First-principles data

Compound	Space group	Case	Theory	Remark	Electron effective mass m* [m_e]
C10H4N4S4	P21/c	-	rVV10	-	3.43
ZnKRbTe	F-43m	-	optB88-vdW	-	0.38
CdK$_2$H$_4$	I4/mmm	-	DFT (LDA)	-	0.35
GaKTe$_2$	Cccm	-	DFT (LDA)	-	0.98
Rb2K2Ag2AsP	P1	P1 order with 67% unlike pairs	AM05	-	0.42
NaLi2AcP2	P-3m1	-	mBEEF	-	0.53
C10H8I2F2N2Pt	P-1	at 0.5 GPa	HSE06+D3(BJ)	doubtful	2.22
orthorhombic TaLaO$_4$	-	-	DFT-PBEsol	-	1.47
SnCdK$_2$Cl$_6$	R3	cell parameters taken from K$_2$CdSnBr$_6$	DFT-PBEsol	-	0.43
RaSrO4	C2/m	at 12 GPa	TASK	-	0.54
PbMg$_2$F$_6$	P-31m	-	GLLB-SC	doubtful	1.11
GaLiCl$_3$Br	P1	-	DFT-PBEsol	-	0.65